[r2SCAN] Li2TaBiO6 [R3]: volume = 11.0 Å³/atom
[WC] ordered In0.5Ga0.5P0.75As0.25 [Pm] (remark: doubtful: it includes the strain energy of another functional's geometry): formation energy = -0.25 eV/atom
[MS-PBEl] PbSnTe2 [P4/mmm], -0.75% isotropic strain within the (001) plane: energy relative to the unstrained cell = 1.460 meV/atom, mean in-plane stress, positive in tension = -0.946 GPa
[TM] Ni3Fe3Cu2 [Cmmm]: calculated band gap = 0.00 eV
[r2SCAN] K2Te5 [C2/m]: calculated smallest direct gap = 0.598 eV
[AM05] Cd6Cu [R-3] (remark: doubtful: it relaxed to a cell whose proportions differ from the given one's by over 8%): density of states within about 0.2 eV of the Fermi level = 0.349 states/eV per atom
[r2SCAN+D3(BJ)] ordered Hf0.5Ti0.5Br3 [P-31m], +1.5% isotropic strain within the (11-20) plane: volume = 30.0 Å³/atom
[r2SCAN+rVV10] Pd2AuCuSn4 [P-3m1], in the Co2AuCuSn4 lattice: density of states within about 0.2 eV of the Fermi level = 0.312 states/eV per atom
[PBEsol] ZnIn2S4, isolated sheet: lattice constant a = 3.862 Å, mean distance to the nearest neighbour = 2.412 Å, height between the outermost atoms = 9.416 Å
[M11-L] SrSbO3 [C2/m] (remark: doubtful): hole mass (harmonic mean over directions) = 0.963 m_e
[OFR2] TiZr2Se3Te2S [Cm], in the HfZr2Se3Te2S lattice: density of states within about 0.2 eV of the Fermi level = 0.214 states/eV per atom
[r2SCAN] Ta2Nb2Ru5 [Immm]: calculated band gap = 0.00 eV